r2SCAN+rVV10 gives the band of the symmetric N-H stretch of weakly hydrogen-bonded NH2 bonded to Si (2 modes per cell) at the reacting site before the step N-H* + SiMe2(NMe2)2 → N-SiMe2(NMe2)* + HNMe2 on (0001) surface of β-Si3N4 bearing 6.0 NH2 and 6.0 NH per square nanometer (A_cell = 1.5 nm²) (remark: such values missed their lab check in r2SCAN+rVV10; rough for a hydrogen-bonded group) an anharmonic vibrational frequency in the Morse approximation of 3339 1/cm.
r2SCAN+rVV10 gives the band of the O-H stretch of hydrogen-bonded OH bonded to Si (the 3rd highest in wavenumber of 3 such; one mode per cell) at the reacting site before the step O-H* + SiMe3Cl → O-SiMe3* + HCl on a-SiO2 terminated by OH at an areal density of 4.1 nm⁻² (A_cell = 1.5 nm²) (remark: such values missed their lab check in r2SCAN+rVV10; one small patch, and a learned potential made the glass; rough for a hydrogen-bonded group) an anharmonic vibrational frequency in the Morse approximation of 3273 1/cm.